Within optB88-vdW//rev-vdW-DF2, the reaction Mo((CH3)3CN)2(N(CH3)2)2* → Mo((CH3)3CN)2(N(CH3)2)* + N(CH3)2* on Si-terminated tetragonal MoSi2(112) precovered with 3.6 I per nm² (slab area 1.65 × 10⁻¹⁴ cm² per cell) (remark: the same calculation in rev-vdW-DF2 missed its lab check on clean surfaces' barriers; any barrier to entering the layer is left out; no saddle was found on the path) is found to have a top of the proposed energy profile, with the gas-phase reactant as the zero of energy of -1.94 eV.
Within rev-vdW-DF2, Al(C2H5)3* → Al(C2H5)2* + C2H5* over RhAl(110) terminated by Al and Rh, CH2CHCH2 precoverage 3.0 nm⁻² (slab area 1.01 × 10⁻¹⁴ cm² per cell) (remark: this method missed its lab check on clean surfaces' barriers; the barrier may be too high, as the path starts above the reactants' lowest state; no saddle was found on the path) is found to have a top of the proposed energy profile, with the gas-phase reactant as the zero of energy of -0.64 eV and a change in peak energy of the proposed reaction pathway from the clean surface, both referenced to the gas phase of 0.86 eV.
Within optB88-vdW//rev-vdW-DF2, the dissociation of surface-bound SiCl3N(C(CH3)(NCH3))(CH3) into surface-bound SiCl2N(C(CH3)(NCH3))(CH3) and Cl on Sc/Si-terminated ScSi(010) (axes c < a < b) (remark: the same calculation in rev-vdW-DF2 missed its lab check; no saddle, as the path falls straight to the products; a reactant or product has no intact minimum) is found to have a top of the proposed energy profile, with the gas-phase reactant as the zero of energy of -2.16 eV.
the reaction Al(hfac)(CH3)2* → Al(CH3)2* + hfac* on Al/Cu-terminated θ-CuAl2(101) (hfac: hexafluoroacetylacetonate) was studied in RPBE//rev-vdW-DF2 (remark: no saddle, and the path may rise further; the top lies below the separated reactants or products), where its top of the proposed energy profile, with the gas-phase reactant as the zero of energy equals 0.79 eV.
the reaction SiH2I2* → SiHI2* + H* on Si-terminated TaSi2(10-12) precovered with 7.9 Br per nm² (1.53 nm² cell) was studied in rev-vdW-DF2 (remark: this method missed its lab check on clean surfaces' barriers; the layer has a lower arrangement that the search missed; the surface itself rearranges; the layer rearranges into a higher form than its reference, and a lower one may exist; may include a further rebuilding of the surface; the barrier may be far too high, as the top wasn't joined to the reactant; no saddle, as the path falls straight to the products), where its top of the proposed energy profile, with the gas-phase reactant as the zero of energy equals 1.63 eV.
the reaction AlI3* → AlI2* + I* on Al/Ni-terminated NiAl(110) precovered with 3.0 Me-amd per nm² (1.64 nm² cell, Me-amd: N,N'-dimethylacetamidinate) was studied in optB88-vdW//rev-vdW-DF2 (remark: the same calculation in rev-vdW-DF2 missed its lab check on clean surfaces' barriers; any barrier to entering the layer is left out; no saddle, as the path falls straight to the products), where its top of the proposed energy profile, with the gas-phase reactant as the zero of energy equals -0.34 eV.
Within rev-vdW-DF2, *O3 → *O2 + *O on Rh(211) predosed with chlorine to 5.6 atoms nm⁻² (slab area 1.07 × 10⁻¹⁴ cm² per cell) (remark: this method missed its lab check on clean surfaces' barriers; no saddle, as the path falls straight to the products; a reactant or product has no intact minimum) is found to have a top of the proposed energy profile, with the gas-phase reactant as the zero of energy of -2.54 eV.
Within RPBE//rev-vdW-DF2, the loss of one O atom from adsorbed O3 to the Ir(211) surface, leaving O2* and O*, at an oxygen precoverage of 9.1 atoms per nm² (slab area 1.09 × 10⁻¹⁴ cm² per cell) (remark: the layer has a lower arrangement that the search missed; the layer rearranges into a higher form than its reference, and a lower one may exist; the search may have missed a lower arrangement of the layer; any barrier to entering the layer is left out; no saddle, as the path falls straight to the products) is found to have a top of the proposed energy profile, with the gas-phase reactant as the zero of energy of 0.14 eV.
*RuOF4 → *RuOF3 + *F on C2H5*-precovered Ru(0001), 4.9 C2H5* nm⁻² (slab area 1.02 × 10⁻¹⁴ cm² per cell) was studied in RPBE//rev-vdW-DF2 (remark: the layer has a lower arrangement that the search missed; the layer rearranges into a higher form than its reference, and a lower one may exist; the search may have missed a lower arrangement of the layer; the barrier may be far too high, as the top wasn't joined to the reactant; any barrier to entering the layer is left out; no saddle, as the path falls straight to the products), where its top of the proposed energy profile, with the gas-phase reactant as the zero of energy equals -2.18 eV.
the reaction AlH3(N(CH3)3)* → AlH3* + N(CH3)3* on Al/Sc-terminated Al3Sc(111) precovered with 5.2 I per nm² (slab area 1.16 × 10⁻¹⁴ cm² per cell) was studied in RPBE//rev-vdW-DF2 (remark: no saddle was found on the path), where its top of the proposed energy profile, with the gas-phase reactant as the zero of energy equals 0.82 eV and its change in peak energy of the proposed reaction pathway from the clean surface, both referenced to the gas phase equals 0.99 eV.
the reaction AlCl3* → AlCl2* + Cl* on Al-terminated γ-TiAl(110) precovered with 8.8 CH3 per nm² (1.37 nm² cell) was studied in optB88-vdW//rev-vdW-DF2 (remark: the same calculation in rev-vdW-DF2 missed its lab check on clean surfaces' barriers; the layer has a lower arrangement that the search missed; the surface itself rearranges; counts from the reactant's rearranged layer; the search may have missed a lower arrangement of the layer; may include a further rebuilding of the surface; the layer is metastable; any barrier to entering the layer is left out; no saddle, and the path may rise further), where its top of the proposed energy profile, with the gas-phase reactant as the zero of energy equals -0.87 eV.
Al(C2H5)3* → Al(C2H5)2* + C2H5* over IrAl(110) terminated by Al and Ir, CH2CHCH2 precoverage 2.9 nm⁻² (slab area 1.02 × 10⁻¹⁴ cm² per cell) was studied in r²SCAN+rVV10//rev-vdW-DF2 (remark: the same calculation in rev-vdW-DF2 missed its lab check on clean surfaces' barriers; the barrier may be too high, as the path starts above the reactants' lowest state; the layer rearranges into a higher form than its reference, and a lower one may exist; no saddle was found on the path), where its top of the proposed energy profile, with the gas-phase reactant as the zero of energy equals -0.41 eV.
RuF5* dissociation to RuF4* + F* on the Ru/Si termination of CsCl-type RuSi(110), I-precovered at 4.1 nm⁻² (slab area 0.97 × 10⁻¹⁴ cm² per cell) was studied in RPBE//rev-vdW-DF2 (remark: the layer rearranges into a higher form than its reference, and a lower one may exist; no saddle, as the path falls straight to the products), where its top of the proposed energy profile, with the gas-phase reactant as the zero of energy equals -0.97 eV.